Calculated properties

Compound & Case & Theory & Remark & Result \\
\hline
(101)-oriented α-cristobalite SiO2 with a single-silanol surface concentration of 4.9 × 10¹⁴ cm⁻² & surface Si atom (bonded to 4 O; 1.4 Å below the surface's top heavy atom; one of 4 alike) & r2SCAN on r2SCAN+rVV10 geometries & - & Bader atomic charge q(Si) in the electronic ground state 3.23 e; Bader charge on Si in the core-hole state, including the charge of the hole 3.50 e \\
Si(100)-(2×1) slab with one NH2 at the same end of every dimer in a row and one H at the opposite end & surface Si atom (bonded to H and 2 Si, and to C of the adsorbate; 1.6 Å below the adsorbate-free surface's top heavy atom) beside reacted acetic acid (inserted into a surface Si-Si bond), adsorbed at an areal density of 0.85/nm² & r2SCAN on r2SCAN+rVV10 geometries & other products may be lower & Bader atomic charge q(Si) in the electronic ground state 1.18 e; Bader charge on Si in the core-hole state, including the charge of the hole -0.04 e \\
β-Si3N4(0001) surface with 6.0 NH2 and 6.0 NH groups per nm² & Si atom (in C4H11NSi; bonded to 2 H and N, and to N of the surface) of the adsorbed product of the step N-SiH2(NEt2)* + H → N-SiH2(NEtCHMe)* + H2 (earlier: SiH2(NEt2)2 binds at N-H and loses NEt2 as HNEt2), adsorbed at an areal density of 0.67/nm² & r2SCAN on r2SCAN+rVV10 geometries & the product may have lower forms & Bader atomic charge q(Si) in the electronic ground state 2.87 e; Bader charge on Si in the core-hole state, including the charge of the hole 2.46 e; core-hole-induced increase in the adsorbate's Bader electron count (overestimates CT) 0.34 \\